optB88-vdW gives a 2D slab of HfPtSe2Te2 in Pm, No. 6 (1L nanosheet) a work function Φ of 4.39 eV.

DFT (PBE) predicts that W3Mo5 in C2/m, No. 12 has a density of states N(E) averaged over approximately E_F ± 0.4 eV of 0.573 states/eV per atom.

SevenNet-l3i5 (machine-learned potential) gives the (100) HfZrO4 surface in Pmmn, No. 59 (5.4 Å thick) a γ_surf of 1.60 J m-2.

r2SCAN meta-GGA gives the (100) TiIrSi2 surface in Pmn21, No. 31 (3.9 Å thick) a calculated E_gap of 0.00 eV.

DFT (PBE) predicts that Mo2CoS4 in C2/m, No. 12 has a shortest nearest-neighbor distance of 2.307 Å.

DFT (PBEsol) gives Al at the Si position in ZnSiO3 in R32, No. 155 (with 12.5% aluminum) a lattice parameter a of 4.921 Å, a length of lattice vector c of 12.87 Å, an average of the 6 shortest interatomic distances from the doping site of 1.925 Å and a volume change per atom of 0.644 %.

PW91 gives Al5P2As3 in Cm, No. 8 (remark: doubtful: it includes the strain energy of another functional's geometry) a formation energy per atom of -0.58 eV per atom.

DFT (PBE) gives the (11-20) Pd2AgSn2 surface in P3m1, No. 156 (6.7 Å thick) a work function Φ of 4.39 eV.

PBE+D3 gives AgInI4 in P2/m, No. 10 a formation energy per atom of -0.75 eV per atom.

MACE-MPA-0 (machine-learned potential) predicts that a neutral O vacancy (4-fold site) in SnSiO4 in P-421m, No. 113 (24-atom supercell, elemental reference states) has a ΔE_f of 4.16 eV.

HSE06@PBE predicts that SnGePI in Pmn21 has a calculated E_gap of 1.31 eV.

r2SCAN meta-GGA gives P substituting for S (next to 1 Mo and 2 W) in WMo2ReS8 in Pmm2 (12.5% P) a density of states N(E) averaged over approximately E_F ± 0.4 eV of 0.363 states/eV per atom.

r2SCAN meta-GGA predicts that the (100) surface of AlGa2N3 in Imm2 (6.3 Å film) has an E_vac − E_CBM of 3.62 eV.

DFT (PBEsol) gives Cr4S3Se3 in R3, No. 146 a calculated width of the largest electronic gap close to E_F of 0.259 eV and a calculated highest occupied to lowest unoccupied eigenvalue gap of 0.259 eV.

DFT (PBEsol) gives CsRbBa2I6 in Pmn21, No. 31 a ρ of 4.460 g/cm^3, an average nearest-neighbor distance of 3.474 Å, a lattice parameter a of 5.187 Å, a b of 9.094 Å, a length of lattice vector c of 19.80 Å and a mean Cs–neighbor distance (8 nearest neighbors) of 3.878 Å.

GFN1-xTB (tight binding) predicts that TaW2MoSe8 in Pmm2, No. 25 has a density of states N(E) averaged over approximately E_F ± 0.4 eV of 0.288 states/eV per atom.